DFT results

formula  symmetry  system  method  remark  result
Rb6Co3Cl14  P1  -  r2SCAN+U+rVV10  -  electron effective mass along [100] 24 m0
monoclinic Ba₃NS  C2/c  -  r2SCAN+rVV10  -  net magnetic moment μ 0.00 μB per atom
monoclinic Ag₂IrBr₄F₂  C2/m  -  r2SCAN+rVV10  -  magnitude of ms(Ir) with SOC 0.09 Bohr magnetons; spin contribution to the total magnetic moment with SOC 0.21 μB per formula unit
cubic VMnRuZn  F4̄3m  -  DFT (r2SCAN)  -  universal anisotropy index A^U 3.7
Zr₂Al₂O₇ glass  -  Cuᵢ center  hybrid DFT (HSE06)  this method missed its lab check; a learned potential made the glass; often inside a band  site-to-site standard deviation of the vertical transition level (+2 → +3) relative to the valence band maximum 0.15 eV
tetragonal Ti₂CrIr₂AuAl₂  P4̄m2  -  r2SCAN+SOC  -  Cr orbital magnetic moment (spin quantization axis along c) 0.033 Bohr magnetons; μ_orb of Ti (spins ∥ [110]) -0.004 Bohr magnetons; μ_orb of Cr (spins ∥ [110]) 0.050 Bohr magnetons; μ_orb of Au (spins ∥ [110]) 0.009 Bohr magnetons
I41md NbP(001) on Pmn21 Cu2MgSiSe4(110)  -  -  r2SCAN+rVV10  this method failed a lab check: work of separation  ideal work of separation (W_sep) 0.52 J/m²
Im-3m Cr(100) on P63mc MoN(10-10)  -  -  r2SCAN+rVV10  the work of separation and contact potential missed their lab checks  work function difference (Cr minus MoN) -1.01 eV
tetragonal MnCuAu₅  P4/mmm  -  r2SCAN+SOC  -  Mn orbital moment for magnetization along the a axis -0.001 Bohr magnetons; Mn orbital magnetic moment (spin quantization axis along c) -0.002 Bohr magnetons
orthorhombic La₃Ir₂Pt₂Ge₄  Immm  -  DFT (r2SCAN)  -  electric field gradient Vzz at Ir -2.69 ×10²¹ V/m²; η of the EFG at Ir 0.97; magnitude of the Ir quadrupole coupling constant 53.1 MHz; highest Ir NQR frequency 30.4 MHz; electric field gradient Vzz at Pt 44.0 ×10²¹ V/m²; η of the EFG at Pt 0.28
orthorhombic Ca₂CdP₂  Cmc2₁  -  HSE06+SOC  -  undoped Seebeck coefficient at 900 K in the density-of-states scattering model -106 uV/K
monoclinic HgInIBr₄  C2/m  -  r2SCAN+rVV10  -  electric field gradient Vzz at Hg -22.9 ×10²¹ V/m²; η of the EFG at Hg 0.16; magnitude of the Hg quadrupole coupling constant 214 MHz; highest Hg NQR frequency 108 MHz
orthorhombic CaRhIr  Imma  Ir-193 Moessbauer spectrometry  DFT (r2SCAN)  -  Mössbauer quadrupole splitting of iridium -1.69 mm/s; electric field gradient Vzz at Ir -10.8 ×10²¹ V/m²; η of the EFG at Ir 0.29
orthorhombic Pd₃Pt₂Al  Cmmm  -  DFT (r2SCAN)  -  electric field gradient Vzz at Pt 4.81 ×10²¹ V/m²; η of the EFG at Pt 0.86
tetragonal CaPdPtGa₂  I4̄m2  -  DFT (r2SCAN)  -  electric field gradient Vzz at Pt -2.75 ×10²¹ V/m²; η of the EFG at Pt 0.00
monoclinic La₄NiZn  P2₁/m  -  DFT (r2SCAN)  -  magnitude of the Zn quadrupole coupling constant 9.33 MHz; highest Zn NQR frequency 2.74 MHz
monoclinic Ba₂Pd₆AuSb  C2/m  Au-197 Moessbauer spectrometry  DFT (r2SCAN)  -  Mössbauer quadrupole splitting of gold -4.46 mm/s; electric field gradient Vzz at Au -41.6 ×10²¹ V/m²; η of the EFG at Au 0.24
HfZrMnRu  P4mm  -  r2SCAN+SOC  -  magnetocrystalline energy -0.060 meV per magnetic atom
LiSc2Cl6  R3  -  r2SCAN shifted to the HSE06 gap  -  absorption coefficient at 589 nm from direct transitions 10 per μm
Mg3ZrPt4  P4/mmm  -  DFT (r2SCAN)  -  Pugh's ductility index (B/G) 2.41
YMgPt2  P4/mmm  -  DFT (r2SCAN)  -  electric field gradient Vzz at Pt -6.57 ×10²¹ V/m²; η of the EFG at Pt 0.00
hexagonal WNiP₂  P6₃/mmc  p-type transport  r2SCAN+SOC  The undoped crystal's own electrons and holes change the coefficient by 10 μV/K or more up to 10²¹ per cm³ at 300 K, up to 10²¹ at 600 K and up to 10²¹ at 900 K, and the second set's often at heavier doping and lower temperature too. Those values, of which some even have their sign reversed, hang on the overlap, and on giving electrons and holes the same relaxation time. r2SCAN can close a real gap. HSE06 gives these bands no gap  thermopower at 900 K for a doping level of 1e+18 cm⁻³ -7 uV/K; thermopower at 900 K for a doping level of 1e+19 cm⁻³ -7 uV/K; thermopower at 900 K for a doping level of 1e+20 cm⁻³ -7 uV/K; thermopower at 900 K for a doping level of 1e+21 cm⁻³ -4 uV/K
orthorhombic NbIrB₃  Cmcm  Ir-193 Moessbauer spectrometry  DFT (r2SCAN)  -  Mössbauer quadrupole splitting of iridium -1.79 mm/s; electric field gradient Vzz at Ir -11.1 ×10²¹ V/m²; η of the EFG at Ir 0.51
antimony(0001) bonded to tin monoxide (001)  -  -  r2SCAN+rVV10  -  interface spacing 2.93 Å
monoclinic Ba₃AsN  C2/m  -  HSE06+SOC  -  undoped Seebeck coefficient at 900 K -41 uV/K
tetragonal K₂CuZnF₆  P4/mbm  -  r2SCAN+U  -  atomic volume 13.3 Å^3/atom
tetragonal TaPd₆Au  P4/mmm  -  DFT (r2SCAN)  -  magnitude of the Au quadrupole coupling constant 55.4 MHz; highest Au NQR frequency 27.7 MHz
orthorhombic VTe₃  Cmcm  -  DFT (r2SCAN)  -  Curie-Weiss temperature θCW -8.5 K
orthorhombic NaCdAs  Pnma  Mn(Cd) center, in the growth that favours it most  r2SCAN with HSE06 band edges  -  energy of defect formation with the Fermi level at the gap centre 0.34 eV
tetragonal Zr₂Nb₂Au  I4/mmm  Au-197 Moessbauer spectrometry  DFT (r2SCAN)  -  Mössbauer quadrupole splitting of gold -2.28 mm/s; electric field gradient Vzz at Au -21.5 ×10²¹ V/m²; η of the EFG at Au 0.00
tetragonal Ba₅Si₂As  I4/mcm  -  DFT (r2SCAN)  -  net magnetic moment μ 0.00 μB per atom
tetragonal ScCo₂RhB  P4/mmm  -  r2SCAN+SOC  -  MAE per unit volume -0.81 MJ/m³; magnetocrystalline energy -0.16 meV per magnetic atom